Crystal	System	Theory	Remark	ΔG⦵ at 25 °C [kJ mol⁻¹]
aqueous conversion of [VO(C2H5NO2)(OH)2(H2O)2]⁺ (distorted octahedral, singlet, ligand bound by 1 carboxyl O, protonated at amine N) to [VO2(C2H5NO2)(H2O)2]⁺ (trigonal bipyramidal, singlet, ligand bound by 1 carboxyl O, protonated at amine N)	balanced by liquid water; ligand, in any protonation state: glycinate	r2SCAN-D4/SMD//B3LYP-D4 with no outer waters	not checked against measurements	0.0
aqueous conversion of [Zr(O2)2(H2O)4] (distorted dodecahedral, singlet, ligand bound by 4 O) to [Zr(HO2)(O2)(OH)(H2O)2] (pentagonal bipyramidal, singlet, ligand bound by 3 O and 1 OH, protonated at coordinated O)	balanced by liquid water; ligand, in any protonation state: peroxide	PBE0-D3(BJ)/SMD//B3LYP-D4 with no outer waters	not checked against measurements	-0.7
aqueous conversion of [Ba(C3H2O4)(H2O)6] (dodecahedral, singlet, ligand bound by 2 carboxyl O) to [Ba(C3H2O4)(H2O)7] (dodecahedral, singlet, ligand bound by 1 carboxyl O)	balanced by liquid water; ligand, in any protonation state: malonate	ωB97M-V/SMD//B3LYP-D4 with 12 explicit outer waters and a learned potential's vibrations	not checked against measurements; unsure by about 10 kJ/mol	21.0
aqueous conversion of [BiF2(OH)(H2O)2] (distorted square pyramidal, singlet) to [BiF2(OH)(H2O)3] (octahedral, singlet)	water gained or lost referenced to the liquid	r2SCAN-D4/SMD//B3LYP-D4 with no outer waters	not checked against measurements	8.6
aqueous conversion of [Ta(OH)3(H2O)3]²⁺ (octahedral, singlet) to [Ta(OH)3(H2O)4]²⁺ (pentagonal bipyramidal, singlet)	water gained or lost referenced to the liquid	ωB97M-V/SMD//B3LYP-D4 with 12 explicit outer waters and a learned potential's vibrations	not checked against measurements; unsure by about 10 kJ/mol	48.0
the aqueous conversion of [Ce(HPO4)(H2O)8]⁺ (tricapped trigonal prismatic, doublet, ligand bound by 1 phosphoryl O, protonated at phosphoryl O) to [Ce(HPO4)(H2O)7]⁺ (dodecahedral, doublet, ligand bound by 1 phosphoryl O, protonated at phosphoryl O)	balanced by liquid water; ligand, in any protonation state: phosphate	r2SCAN-D4/SMD//B3LYP-D4 with no outer waters	not checked against measurements; Ce's f orbital was held fixed, which can move it by several kJ/mol	-0.5
aqueous conversion of [In(C7H5O3)(OH)(H2O)4]⁺ (octahedral, singlet, ligand bound by 1 carboxyl O, protonated at phenolic O) to [In(C7H5O3)(OH)(H2O)3]⁺ (octahedral, singlet, ligand bound by 2 carboxyl O, protonated at phenolic O)	balanced by liquid water; ligand, in any protonation state: salicylate	ωB97M-V/SMD//B3LYP-D4 with no outer waters	not checked against measurements	-0.3
the aqueous conversion of [Sn(C5H7O2)(OH)3(H2O)] (distorted octahedral, singlet, ligand bound by 2 carbonyl O) to [Sn(C5H7O2)(OH)3] (trigonal bipyramidal, singlet, ligand bound by 2 carbonyl O)	balanced by liquid water; ligand, in any protonation state: acetylacetonate	r2SCAN-D4/SMD//B3LYP-D4 with no outer waters	not checked against measurements	18.7
aqueous conversion of [NbO(H3SiO4)(OH)3(H2O)]⁻ (distorted octahedral, singlet, ligand bound by 1 O, protonated at O ×3) to [NbO(H3SiO4)(OH)3]⁻ (trigonal bipyramidal, singlet, ligand bound by 1 O, protonated at O ×3)	balanced by liquid water; ligand, in any protonation state: silicate	LC-ωPBE-D3(BJ)/SMD//B3LYP-D4 with no outer waters	not checked against measurements	-10.0
the aqueous conversion of [Ca(H2PO4)(H2O)7]⁺ (dodecahedral, singlet, ligand bound by 1 phosphoryl O, protonated at phosphoryl O ×2) to [Ca(H2PO4)(H2O)5]⁺ (octahedral, singlet, ligand bound by 1 phosphoryl O, protonated at phosphoryl O ×2)	balanced by liquid water; ligand, in any protonation state: phosphate	LC-ωPBE-D3(BJ)/SMD//B3LYP-D4 with no outer waters	not checked against measurements	-8.9
aqueous conversion of [FeF2(OH)(H2O)3] (distorted octahedral, sextet) to [FeF2(OH)(H2O)2] (trigonal bipyramidal, sextet)	water gained or lost referenced to the liquid	r2SCAN-D4/SMD//B3LYP-D4 with no outer waters	not checked against measurements	-0.2
the aqueous conversion of [In(C2H7NO)2(H2O)2]³⁺ (distorted octahedral, singlet, ligand bound by 2 alcohol OH and 2 amine N, protonated at coordinated alcohol O ×2) to [In(C2H7NO)2(H2O)4]³⁺ (pentagonal bipyramidal, singlet, ligand bound by 1 alcohol OH and 2 amine N, protonated at alcohol O and coordinated alcohol O)	balanced by liquid water; ligand, in any protonation state: ethanolamine	PBE0-D3(BJ)/SMD//B3LYP-D4 with no outer waters	not checked against measurements	27.3
the aqueous conversion of [NbO(O2)(OH)(H2O)3] (distorted pentagonal bipyramidal, singlet, ligand bound by 2 O) to [Nb(O2)(OH)3(H2O)] (trigonal prismatic, singlet, ligand bound by 2 O)	balanced by liquid water; ligand, in any protonation state: peroxide	PBE0-D3(BJ)/SMD//B3LYP-D4 with no outer waters	not checked against measurements	-14.9
aqueous conversion of [Ge(H2PO4)2(OH)2(H2O)] (trigonal bipyramidal, singlet, ligand bound by 2 phosphoryl O, protonated at phosphoryl O ×4) to [Ge(H2PO4)(H3PO4)(OH)3(H2O)] (octahedral, singlet, ligand bound by 2 phosphoryl O, protonated at phosphoryl O ×5)	balanced by liquid water; ligand, in any protonation state: phosphate	ωB97M-V/SMD//B3LYP-D4 with 12 explicit outer waters and a learned potential's vibrations	not checked against measurements; unsure by about 10 kJ/mol; a species may have a lower form	25.0
the aqueous conversion of [Cd(C6H4O2)(H2O)3] (distorted square pyramidal, singlet, ligand bound by 2 phenolic O) to [Cd(C6H5O2)(OH)(H2O)] (seesaw, singlet, ligand bound by 1 phenolic O and 1 phenolic OH, protonated at coordinated phenolic O)	balanced by liquid water; ligand, in any protonation state: catecholate	LC-ωPBE-D3(BJ)/SMD//B3LYP-D4 with no outer waters	not checked against measurements	8.1
the aqueous conversion of [Zn(HCO3)(OH)(H2O)3] (trigonal bipyramidal, singlet, ligand bound by 1 O, protonated at O) to [Zn(CO3)(H2O)3] (trigonal bipyramidal, singlet, ligand bound by 2 O)	balanced by liquid water; ligand, in any protonation state: carbonate	r2SCAN-D4/SMD//B3LYP-D4 with no outer waters	not checked against measurements	6.0
aqueous conversion of [Co(C2H4O7P2)(H2O)3]⁻ (octahedral, quintet, ligand bound by 1 alcohol O and 2 phosphoryl O, protonated at phosphoryl O) to [Co(C2H4O7P2)(H2O)2]⁻ (trigonal bipyramidal, quintet, ligand bound by 1 alcohol O and 2 phosphoryl O, protonated at phosphoryl O)	balanced by liquid water; ligand, in any protonation state: 1-hydroxyethane-1,1-diphosphonate	ωB97M-V/SMD//B3LYP-D4 with no outer waters	not checked against measurements; a ligand is largely a radical, so the oxidation state is only formal	16.4
aqueous conversion of [VO(C2O4)(OH)(H2O)2] (distorted octahedral, singlet, ligand bound by 2 carboxyl O) to [VO(C2O4)(OH)(H2O)] (trigonal bipyramidal, singlet, ligand bound by 2 carboxyl O)	balanced by liquid water; ligand, in any protonation state: oxalate	LC-ωPBE-D3(BJ)/SMD//B3LYP-D4 with no outer waters	not checked against measurements	-3.8
aqueous conversion of [CoF2(H2O)4] (octahedral, quartet) to [CoF2(H2O)2] (tetrahedral, quartet)	water gained or lost referenced to the liquid	ωB97M-V/SMD//B3LYP-D4 with no outer waters	not checked against measurements	4.8
aqueous conversion of [Fe(NH2OH)2(H2O)4]³⁺ (octahedral, sextet, ligand bound by 2 O on N, protonated at amine N ×2) to [Fe(NH2OH)2(H2O)5]³⁺ (capped octahedral, sextet, ligand bound by 2 O on N, protonated at amine N ×2)	balanced by liquid water; ligand, in any protonation state: hydroxylamine	PBE0-D3(BJ)/SMD//B3LYP-D4 with no outer waters	not checked against measurements	41.7
aqueous conversion of [Ge(C3H2O4)2(H2O)2] (octahedral, singlet, ligand bound by 4 carboxyl O) to [Ge(C3H3O4)2(OH)2(H2O)] (trigonal bipyramidal, singlet, ligand bound by 2 carboxyl O, protonated at carboxyl O ×2)	balanced by liquid water; ligand, in any protonation state: malonate	r2SCAN-D4/SMD//B3LYP-D4 with no outer waters	not checked against measurements	19.4
aqueous conversion of [Sr(C2O4)(H2O)6] (square antiprismatic, singlet, ligand bound by 2 carboxyl O) to [Sr(C2O4)(H2O)7] (square antiprismatic, singlet, ligand bound by 1 carboxyl O)	balanced by liquid water; ligand, in any protonation state: oxalate	PBE0-D3(BJ)/SMD//B3LYP-D4 with no outer waters	not checked against measurements	12.9
aqueous conversion of [YF4(OH)(H2O)2]²⁻ (pentagonal bipyramidal, singlet) to [YF4(OH)(H2O)]²⁻ (octahedral, singlet)	water gained or lost referenced to the liquid	LC-ωPBE-D3(BJ)/SMD//B3LYP-D4 with no outer waters	not checked against measurements	-21.0
aqueous conversion of [Sb(HPO4)(OH)2(H2O)]⁻ (seesaw, singlet, ligand bound by 1 phosphoryl O, protonated at phosphoryl O) to [Sb(HPO4)(OH)2]⁻ (trigonal pyramidal, singlet, ligand bound by 1 phosphoryl O, protonated at phosphoryl O)	balanced by liquid water; ligand, in any protonation state: phosphate	PBE0-D3(BJ)/SMD//B3LYP-D4 with no outer waters	not checked against measurements	-5.1
aqueous conversion of [Ga(H3SiO4)(OH)(H2O)4]⁺ (octahedral, singlet, ligand bound by 1 O, protonated at O ×3) to [Ga(H3SiO4)(OH)(H2O)3]⁺ (trigonal bipyramidal, singlet, ligand bound by 1 O, protonated at O ×3)	balanced by liquid water; ligand, in any protonation state: silicate	PBE0-D3(BJ)/SMD//B3LYP-D4 with no outer waters	not checked against measurements	3.4
aqueous conversion of [RuO(O2)(OH)2(H2O)] (trigonal bipyramidal, triplet, ligand bound by 1 O) to [RuO(HO2)(OH)3] (trigonal bipyramidal, singlet, ligand bound by 1 O, protonated at O)	balanced by liquid water; ligand, in any protonation state: peroxide	PBE0-D3(BJ)/SMD//B3LYP-D4 with no outer waters	not checked against measurements; a ligand is largely a radical, so the oxidation state is only formal	2.7
the aqueous conversion of [BiCl2(OH)(H2O)2] (distorted square pyramidal, singlet) to [BiCl2(OH)] (trigonal pyramidal, singlet)	balanced by liquid water	PBE0-D3(BJ)/SMD//B3LYP-D4 with no outer waters	not checked against measurements	-4.9
aqueous conversion of [Fe(C3H4N2)(OH)(H2O)4]⁺ (octahedral, quintet, ligand bound by 1 ring N, protonated at ring N) to [Fe(C3H4N2)(OH)(H2O)3]⁺ (trigonal bipyramidal, quintet, ligand bound by 1 ring N, protonated at ring N)	balanced by liquid water; ligand, in any protonation state: imidazole	LC-ωPBE-D3(BJ)/SMD//B3LYP-D4 with no outer waters	not checked against measurements	-14.2
the aqueous conversion of [InI(H2O)5]²⁺ (octahedral, singlet) to [InI(H2O)6]²⁺ (pentagonal bipyramidal, singlet)	balanced by liquid water	ωB97M-V/SMD//B3LYP-D4 with no outer waters	not checked against measurements	16.8
aqueous conversion of [ZrCl2(OH)3(H2O)]⁻ (octahedral, singlet) to [ZrCl2(OH)3(H2O)2]⁻ (pentagonal bipyramidal, singlet)	water gained or lost referenced to the liquid	r2SCAN-D4/SMD//B3LYP-D4 with no outer waters	not checked against measurements	28.4
aqueous conversion of [TeCl3(OH)(H2O)] (distorted square pyramidal, singlet) to [TeCl3(OH)(H2O)2] (octahedral, singlet)	water gained or lost referenced to the liquid	ωB97M-V/SMD//B3LYP-D4 with no outer waters	not checked against measurements	12.0
aqueous conversion of [Zn(C2H4NO2)(H2O)4]⁺ (octahedral, singlet, ligand bound by 1 amine N and 1 carboxyl O) to [Zn(C2H4NO2)(H2O)3]⁺ (trigonal bipyramidal, singlet, ligand bound by 1 amine N and 1 carboxyl O)	balanced by liquid water; ligand, in any protonation state: glycinate	PBE0-D3(BJ)/SMD//B3LYP-D4 with no outer waters	not checked against measurements	1.2